Simulation summary

Within TASK, an O vacancy near the o-Hf₀.₅Zr₀.₅O₂(100)/a-SiO₂ interface (5.7 Å into orthorhombic Hf₀.₅Zr₀.₅O₂ from interface 2, site bonded to 2 Hf + 1 Zr) (remark: one site in one model; a metastable level in HSE06; the same calculation in HSE06 missed its lab check) is found to have an ε(0/-1) above the valence band of orthorhombic-phase Hf₀.₅Zr₀.₅O₂ of 4.67 eV and an ε(-1/-2) above the valence band of orthorhombic-phase Hf₀.₅Zr₀.₅O₂ of 4.52 eV.